When MgPtTeO6 in P-31c is calculated with HSE06 hybrid DFT, the volume is 11.3 Å³ per atom.

When Hf2ZrN4 in Fd-3m is calculated with r2SCANh, the volume is 13.3 Å³ per atom.

When Hg2AuPO4 in Pbam is calculated with r2SCAN meta-GGA, the volume is 15.8 Å³ per atom.

When Na2CaMg3Al2S8 in P1 is calculated with r2SCANh, the volume is 23.7 Å³ per atom.